With DFT (r2SCAN), we obtain for RbAgPtF$_{6}$ (P312, no. 149) an electron density-of-states effective mass of 13 mₑ, a 300 K effective density of conduction-band states N$_{C}$ of 1.2e+21 cm⁻³, a ΔE to next CB of 0.04 eV, a valence-band density-of-states effective mass of 47 mₑ, an effective DOS N$_{v}$ (T = 300 K) of 8.2e+21 cm⁻³ and an energy spacing of the two uppermost valence bands of 0.00 eV.